First-principles data

According to transition-state theory on rev-vdW-DF2//r2SCAN+rVV10, Mo(CO)6 adsorbed on a full inhibitor layer of (dimethylamino)dimethyl(octyl)silane (bound by SiMe2(nOct)(NMe2) → SiC12H28N* + ½ H2; 1.1 per nm²), less one molecule per cell, on bare TiN(100) (1.78 nm² cell) (remark: not checked against measurements; its electronic state is in doubt; with estimated vibrations) has a Arrhenius activation energy of molecular desorption (250 °C) of 1.27 eV, a log10 of the rate constant of molecular desorption in s⁻¹ (150 °C) of 3.8, a log10 of the rate constant of molecular desorption in s⁻¹ (250 °C) of 6.7 and a log10 of the rate constant of molecular desorption in s⁻¹ (350 °C) of 8.6.

At the transition-state theory on rev-vdW-DF2//r2SCAN+rVV10 level, bis(cyclopentadienyl)dihydridomolybdenum adsorbed on a full inhibitor layer of aniline (bound by aniline → C6H6N* + ½ H2; 2.7 per nm²) on clean (110) surface of tungsten (1.48 nm² of surface per supercell) (remark: not checked against measurements; with estimated vibrations) shows a Arrhenius activation energy of molecular desorption (250 °C) of 0.68 eV, a log10 of the rate constant of molecular desorption in s⁻¹ (150 °C) of 8.9, a log10 of the rate constant of molecular desorption in s⁻¹ (250 °C) of 10.5 and a log10 of the rate constant of molecular desorption in s⁻¹ (350 °C) of 11.5.

According to transition-state theory on ωB97M-V//r2SCAN+rVV10, bis(cyclopentadienyl)nickel adsorbed on methylated amorphous SiO<sub>2</sub> with 2.8 Si-CH<sub>3</sub>/nm² and 1.4 OH/nm² (model of SiOCH) (1.45 nm² of surface per supercell) (remark: not checked against measurements; one patch of a glass that a learned potential made; the slab may have a lower form) has a Arrhenius activation energy of molecular desorption (250 °C) of 0.56 eV, a log10 of the rate constant of molecular desorption in s⁻¹ (150 °C) of 9.6, a log10 of the rate constant of molecular desorption in s⁻¹ (250 °C) of 10.9, a log10 of the rate constant of molecular desorption in s⁻¹ (350 °C) of 11.8 and a log10 of the rate constant of molecular desorption in s⁻¹ (450 °C) of 12.4.

According to transition-state theory on rev-vdW-DF2//r2SCAN+rVV10, HfCl4 adsorbed on a full inhibitor layer of 1,2,4-triazole (bound by triazole + OH* → C2H2N3* + H2O; 4.2 per nm²), less one molecule per cell, on amorphous HfO<sub>2</sub> with 6.7 OH/nm² (1.19 nm² of surface per supercell) (remark: not checked against measurements; one patch of a glass that a learned potential made; the adsorbed precursor has a lower state, perhaps behind a barrier; with estimated vibrations) has a Arrhenius activation energy of molecular desorption (250 °C) of 1.22 eV, a log10 of the rate constant of molecular desorption in s⁻¹ (150 °C) of 3.0, a log10 of the rate constant of molecular desorption in s⁻¹ (250 °C) of 5.8 and a log10 of the rate constant of molecular desorption in s⁻¹ (350 °C) of 7.6.